First-principles data

Ca2SnS3 (P-3m1) / HSE06 hybrid DFT / theoretical bandgap energy 2.27 eV
Cs2Pd2PtSe4 (Fmmm), (010)-plane biaxial strain: +1.5% / PBE0 / theoretical bandgap energy 2.52 eV
PbRu2O6 (P-31m), on the lattice of PbMn2O6 / HSE12s (remark: doubtful) / theoretical bandgap energy 0.55 eV
CaMgIn2 (Fm-3m) / optPBE-vdW / theoretical bandgap energy 0.00 eV